Computed values

compound & case & method & remark & result \\
\hline
methylated amorphous SiO2 (a model of SiOCH), with 2.8 Si-CH3 and 1.4 OH per nm² & reaction O-H* + Si(OH)(OtBu)3 → O-Si(OtBu)3* + H2O (Si(OH)(OtBu)3 = tris(tert-butoxy)(hydroxy)silane), 1.45 nm² cell, gas at 10 Pa & transition-state theory on optB88-vdW//r2SCAN+rVV10 & r2SCAN+rVV10 missed its lab check on sticking probabilities; one patch of a glass that a learned potential made; the slab may have a lower form; with estimated vibrations & log10 of the site-normalized net reaction rate in s⁻¹ at 150 °C, with competing channels neglected -7.4; log10 of the site-normalized net reaction rate in s⁻¹ at 250 °C, with competing channels neglected -6.8; log10 of the site-normalized net reaction rate in s⁻¹ at 350 °C, with competing channels neglected -6.3; log10 of the site-normalized net reaction rate in s⁻¹ at 450 °C, with competing channels neglected -6.0 \\
clean Ru(0001) & reaction Ti(NMe2)4 → Ti(NMe2)3* + NMe2* (Ti(NMe2)4 = tetrakis(dimethylamido)titanium), lateral cell area 1.01 nm², under 10 Pa of gas & transition-state theory on optB88-vdW//r2SCAN+rVV10 & r2SCAN+rVV10 missed its lab check on sticking probabilities; crowded by its periodic images; the product can fall back, so it assumes a further step that takes 1 s; with estimated vibrations & log10 of the site-normalized net reaction rate in s⁻¹ at 150 °C, with competing channels neglected -3.6; log10 of the site-normalized net reaction rate in s⁻¹ at 250 °C, with competing channels neglected -3.0; log10 of the site-normalized net reaction rate in s⁻¹ at 350 °C, with competing channels neglected -2.6; log10 of the site-normalized net reaction rate in s⁻¹ at 450 °C, with competing channels neglected -2.3 \\
clean W(110) & reaction Hf(OiPr)4 → Hf(OiPr)3* + OiPr* (Hf(OiPr)4 = tetraisopropoxohafnium) at a full inhibitor layer of acetic acid (bound by AcOH → C2H3O2* + ½ H2; 7.4 per nm²), lateral cell area 1.48 nm², under 10 Pa of gas & transition-state theory on rev-vdW-DF2//r2SCAN+rVV10 & not checked against measurements; from a constrained structure, not a true saddle; the final products' energy is unknown; with estimated vibrations & log10 of the site-normalized net reaction rate in s⁻¹ at 150 °C, with competing channels neglected -104.2; log10 of the site-normalized net reaction rate in s⁻¹ at 250 °C, with competing channels neglected -85.4; log10 of the site-normalized net reaction rate in s⁻¹ at 350 °C, with competing channels neglected -72.6 \\
amorphous Si3N4 with 4.3 NH2 and 4.3 NH per nm² & reaction [C7H5O2]* + HfCl4 → Cl* + [C7H5O2]HfCl3 at a full inhibitor layer of benzoic acid (bound by PhCOOH + NH2* → C7H5O2* + NH3; 4.3 per nm²), 1.16 nm² cell, gas at 10 Pa & transition-state theory on ωB97M-V//r2SCAN+rVV10 & not checked against measurements; a higher saddle may lie on the way; its edge-sharing tetrahedra may be unusually reactive; one patch of a glass that a learned potential made; the slab has a lower form; with estimated vibrations & log10 of the site-normalized net reaction rate in s⁻¹ at 150 °C, with competing channels neglected -26.3; log10 of the site-normalized net reaction rate in s⁻¹ at 250 °C, with competing channels neglected -21.6; log10 of the site-normalized net reaction rate in s⁻¹ at 350 °C, with competing channels neglected -18.4 \\